Simulation summary

[r2SCAN] TiMo4Ga2 (R-3m): ρ = 8.88 g/cm^3, signed distance to the hull of all other phases (positive above) = 300 meV/atom, atomization energy per atom = 4.68 eV per atom, N(E_F) = 0.87 per eV per atom
[r2SCAN] MgInSi (Cmcm): ρ = 4.19 g/cm^3, signed distance to the hull of all other phases (positive above) = 61 meV/atom, atomization energy per atom = 2.97 eV per atom, N(E_F) = 0.27 per eV per atom